[r²SCAN+rVV10] tin(IV) sulfide (No. 227) (remark: with most of the surface rearranged): elongation of the equilibrium shape = 1, flatness of the equilibrium shape = 1, mean surface energy of the equilibrium shape = 0.53 J/m², formation energy of a 5 nm particle = -0.426 eV per atom, sphericity of the equilibrium shape = 0.98
[r²SCAN+rVV10] KSc24Te27 (C2/m) (remark: with most of the surface rearranged): elongation of the equilibrium shape = 1.12, flatness of the equilibrium shape = 1.01, share of the equilibrium shape on its main form of face = 31 %, mean surface energy of the equilibrium shape = 0.76 J/m², formation energy of a 5 nm particle = -1.218 eV per atom, sphericity of the equilibrium shape = 0.94
[r2SCAN] Ti3GeN (Cmcm): elongation of the equilibrium shape = 1.23, flatness of the equilibrium shape = 1.02, share of the equilibrium shape on its main form of face = 54 %, mean surface energy of the equilibrium shape = 1.98 J/m², formation energy of a 5 nm particle = -1.046 eV per atom, sphericity of the equilibrium shape = 0.90
[r²SCAN+rVV10] lanthanum sesquisulfide (No. 62): elongation of the equilibrium shape = 1.01, flatness of the equilibrium shape = 1.05, share of the equilibrium shape on its main form of face = 26 %, mean surface energy of the equilibrium shape = 0.85 J/m², formation energy of a 5 nm particle = -2.361 eV per atom, sphericity of the equilibrium shape = 0.93
[r²SCAN+rVV10] Ag33Sr20 (No. 12): elongation of the equilibrium shape = 1.23, flatness of the equilibrium shape = 1.48, share of the equilibrium shape on its main form of face = 38 %, mean surface energy of the equilibrium shape = 0.62 J/m², formation energy of a 5 nm particle = -0.080 eV per atom
[r2SCAN] La16Ni8O33 (No. 82) (remark: with most of the surface rearranged): elongation of the equilibrium shape = 1, flatness of the equilibrium shape = 1, mean surface energy of the equilibrium shape = 1.11 J/m², formation energy of a 5 nm particle = -2.821 eV per atom, sphericity of the equilibrium shape = 0.94
[r²SCAN+rVV10] NdCoSi (P213): elongation of the equilibrium shape = 1, flatness of the equilibrium shape = 1, mean surface energy of the equilibrium shape = 1.76 J/m², formation energy of a 5 nm particle = -0.314 eV per atom, sphericity of the equilibrium shape = 0.97
[r2SCAN] La2O3 (R-3m): elongation of the equilibrium shape = 1, share of the equilibrium shape on its main form of face = 64 %
[r²SCAN+rVV10] Hf8N2O (No. 12): elongation of the equilibrium shape = 1.03, flatness of the equilibrium shape = 1.07, share of the equilibrium shape on its main form of face = 16 %, mean surface energy of the equilibrium shape = 2.39 J/m², formation energy of a 5 nm particle = -0.994 eV per atom, sphericity of the equilibrium shape = 0.95
[r²SCAN+rVV10] HP3-silicon disulfide (remark: with most of the surface rearranged): elongation of the equilibrium shape = 1.14, flatness of the equilibrium shape = 1, share of the equilibrium shape on its main form of face = 54 %, mean surface energy of the equilibrium shape = 0.82 J/m², formation energy of a 5 nm particle = -0.605 eV per atom, sphericity of the equilibrium shape = 0.94
[r²SCAN+rVV10] GaIn2Na (No. 62): elongation of the equilibrium shape = 1.06, flatness of the equilibrium shape = 1.03, share of the equilibrium shape on its main form of face = 28 %, mean surface energy of the equilibrium shape = 0.58 J/m², formation energy of a 5 nm particle = -0.057 eV per atom, sphericity of the equilibrium shape = 0.95
[r2SCAN] O6TiZr2 (No. 136): elongation of the equilibrium shape = 1.52, flatness of the equilibrium shape = 1, share of the equilibrium shape on its main form of face = 63 %, mean surface energy of the equilibrium shape = 1.01 J/m², formation energy of a 5 nm particle = -3.433 eV per atom, sphericity of the equilibrium shape = 0.87
[r2SCAN] CoPt4 (I4/mmm): elongation of the equilibrium shape = 1, flatness of the equilibrium shape = 1.06, mean surface energy of the equilibrium shape = 1.79 J/m², formation energy of a 5 nm particle = 0.128 eV per atom, sphericity of the equilibrium shape = 0.93
[r2SCAN] B-Nb2O5 (C2/c): elongation of the equilibrium shape = 1.33, flatness of the equilibrium shape = 1.08, share of the equilibrium shape on its main form of face = 33 %, mean surface energy of the equilibrium shape = 0.88 J/m², formation energy of a 5 nm particle = -2.801 eV per atom, sphericity of the equilibrium shape = 0.90
[r2SCAN] NbO16Tl2V5 (No. 11) (remark: with most of the surface rearranged): elongation of the equilibrium shape = 1.03
[r2SCAN] NaGd2Os5Si5 (P4/nmm): elongation of the equilibrium shape = 1, share of the equilibrium shape on its main form of face = 82 %, mean surface energy of the equilibrium shape = 0.60 J/m²
[r²SCAN+rVV10] Ga3Na3Se8Si (No. 89) (remark: with most of the surface rearranged): elongation of the equilibrium shape = 2.55, flatness of the equilibrium shape = 1, share of the equilibrium shape on its main form of face = 38 %, mean surface energy of the equilibrium shape = 0.36 J/m², formation energy of a 5 nm particle = -0.838 eV per atom, sphericity of the equilibrium shape = 0.85
[r2SCAN] Zr6AlSn (P-6m2): elongation of the equilibrium shape = 1.02, flatness of the equilibrium shape = 1, mean surface energy of the equilibrium shape = 1.67 J/m², formation energy of a 5 nm particle = -0.054 eV per atom, sphericity of the equilibrium shape = 0.95
[r²SCAN+rVV10] Cl8In2Mg3 (No. 186): elongation of the equilibrium shape = 1, formation energy of a 5 nm particle = -1.768 eV per atom
[r2SCAN] H4LiPd3 (No. 221): elongation of the equilibrium shape = 1, flatness of the equilibrium shape = 1, mean surface energy of the equilibrium shape = 0.74 J/m²
[r²SCAN+rVV10] CsSc16Te20 (No. 10): elongation of the equilibrium shape = 1.03, flatness of the equilibrium shape = 2.62, share of the equilibrium shape on its main form of face = 58 %, mean surface energy of the equilibrium shape = 0.42 J/m², formation energy of a 5 nm particle = -1.302 eV per atom, sphericity of the equilibrium shape = 0.75
[r2SCAN] BrC2Sc2Ta (No. 194): elongation of the equilibrium shape = 1, formation energy of a 5 nm particle = -0.931 eV per atom
[r2SCAN] orthorhombic yttrium tungstate: elongation of the equilibrium shape = 1.07, flatness of the equilibrium shape = 1.35, share of the equilibrium shape on its main form of face = 33 %, mean surface energy of the equilibrium shape = 0.55 J/m², formation energy of a 5 nm particle = -2.751 eV per atom, sphericity of the equilibrium shape = 0.88
[r²SCAN+rVV10] BaNd5Te8 (No. 82): elongation of the equilibrium shape = 1.03, flatness of the equilibrium shape = 1, mean surface energy of the equilibrium shape = 0.62 J/m², formation energy of a 5 nm particle = -1.607 eV per atom, sphericity of the equilibrium shape = 0.97, share of the equilibrium shape on {001} = 4 %